First-principles data

Formula	Symmetry	Case	Method	Remark	Result
tetragonal AgGaS2 (102)	-	outermost layer S, subsurface Ag2Ga2S2	DFT-r2SCAN	-	surface energy 0.50 J/m2
orthorhombic Rb2Hg3S4	Ibam	point defect Hg_S, in the growth limit that most favours this defect	r²SCAN+rVV10 with HSE06 band edges	further charges may be stable	formation energy with Fermi level at valence band top (charge +2) -1.62 eV; formation energy with Fermi level at valence band top (charge +1) 0.00 eV; formation energy with Fermi level at valence band top (charge 0) 1.45 eV; formation energy with Fermi level at valence band top (charge -1) 3.91 eV; formation energy with Fermi level at valence band top (charge -2) 5.87 eV; formation energy with Fermi level at valence band top (charge -3) 8.70 eV
monoclinic Tm(OH)2Cl (10-1)	P21/m	outermost layer Cl (out of OCl), subsurface Tm, O (out of OCl) and H, from the bulk band edges	r²SCAN+rVV10	4f levels left out	electron affinity 3.60 eV
CaCr0.5Al1.5O4	Pnma	random alloy	r²SCAN+U	-	mixing energy 3.1 meV/atom; interaction parameter 0.058 eV per shared site; density 4.20 g/cm³; volume above Vegard's law 0.1 %
triclinic NaCuZr2F11 (010)	P-1	outermost layer a half layer of CuF2, subsurface F	DFT-r2SCAN	-	moment within spheres of topmost atoms (Cu) 0.75 μB
triclinic SrRuF6 (10-1)	P-1	outermost layer F, subsurface F and F, from the bulk band edges	DFT-r2SCAN	-	electron affinity 6.21 eV
B2 ZrCo (111)	-	outermost layer a half layer of Co, subsurface Zr	DFT-r2SCAN	-	work function 3.38 eV
BaMg2Ge2	I4/mmm	(001) surface, ending in half a plane of Ba over Ge	DFT-r2SCAN	-	surface energy 0.72 J/m2
tetragonal BaHfN2 (001)	P4/nmm	outermost layer Ba, subsurface N, from the bulk band edges	DFT-HSE06	-	electron affinity 0.12 eV
pekovite (SrSi2B2O8)	-	(101)-oriented surface, outermost layer a half layer of O, subsurface Sr	DFT-r2SCAN	-	filled surface states above valence top 0.58 eV; empty surface states below conduction bottom 0.50 eV; tensile surface stress averaged over directions 0.2 N/m
rhombohedral Y2NS (0001)	R-3m	outermost layer a half layer of S, subsurface Y	DFT-r2SCAN	-	surface energy 1.62 J/m2
tetragonal CaNiZnSi2 (001)	I-4m2	outermost layer Si, subsurface NiZn	DFT-r2SCAN	-	work function 4.74 eV
leiteite (ZnAs2O4)	-	point defect As_Zn	DFT-HSE06	-	transition level above valence band (+1/0) 3.12 eV; transition level below conduction band (+1/0) 1.72 eV; transition level above valence band (0/-1) 3.48 eV; transition level below conduction band (0/-1) 1.36 eV
cubic CaTe2	Pa-3	point defect Se_Te, in the growth limit that most favours this defect	r²SCAN+rVV10 with HSE06 band edges	further charges may be stable	formation energy with Fermi level in mid gap 0.46 eV
rhombohedral BiSbTe3	R3m	point defect Bi_i, in the growth limit that most favours this defect	r²SCAN+rVV10 with HSE06 band edges	further charges may be stable	formation energy with Fermi level in mid gap 1.41 eV
rhombohedral Tm6UO12	R-3	point defect Zr_Tm	r²SCAN with HSE06 band edges	further charges may be stable; Its formation energy is below zero at every Fermi level, so either the crystal takes up this defect in bulk, or a competing phase that would limit it isn't listed	emission width at 300 K (hole capture at charge 0) 0.56 eV
monoclinic InSb2S4F (10-1)	C2/m	outermost layer S, subsurface SbF, from the bulk band edges	DFT-HSE06	-	ionization energy 6.02 eV
YAB (YAl3(BO3)4)	R32	B vacancy, site 9e at 0.56 0 0.5	r²SCAN with HSE06 band edges	further charges may be stable	zero phonon line (hole capture at charge -3) 3.75 eV; relaxation energy (hole capture at charge -3) 1.24 eV; mean phonon energy (hole capture at charge -3) 67 meV; lower bound on the Huang Rhys factor (hole capture at charge -3) 18.4; classical barrier to nonradiative capture (hole capture at charge -3) 1.27 eV; emission peak if radiative (hole capture at charge -3) 2.51 eV
orthorhombic TaRh2 (013)	Pnma	outermost layer TaRh2, subsurface TaRh2	DFT-r2SCAN	-	outer atoms move out from slab middle (Ta) -0.16 Å
monoclinic Cu2Ga2TeS3 (11-1)	C2	outermost layer Ga, subsurface 2 S, from the bulk band edges	DFT-HSE06	-	ionization energy 5.83 eV
orthorhombic Sr2CuO3 (001)	Immm	outermost layer O, subsurface Sr, from the bulk band edges	DFT-r2SCAN	-	electron affinity 1.49 eV
monoclinic ZrO2	-	Ge_Zr-V_Zr associate	DFT-HSE06	Ge_Zr–v_Zr(-6) may not be converged; v_Zr can rearrange into a lower defect	binding energy (positive if they attract) (Ge_Zr(-2) + v_Zr(-4) → Ge_Zr–v_Zr(-6)) -0.72 eV
GdTi0.25Cr0.75O3	Pnma	random alloy	r²SCAN+U	-	mean nearest neighbour distances (Ti–O) 2.03 Å; mean nearest neighbour distances (Cr–O) 1.99 Å
SnV4O12	C2	(100) surface, ending in 2 O (out of 3 O) over O, O, V, V, O (out of 3 O) and O, from the bulk band edges	DFT-r2SCAN	-	electron affinity 6.58 eV